Computed values

r2SCAN+rVV10 run on Ag₂BeCl₆ [C222, no. 21] finished: density = 3.63 g/cm³, energy above competing phases = 43 meV/atom, cohesive energy = 2.92 eV/atom, states at Fermi level = 0.23 per eV per atom
r2SCAN+rVV10 run on CsTiOF₃ [P31m, no. 157] finished: density = 4.18 g/cm³, cohesive energy = 5.35 eV/atom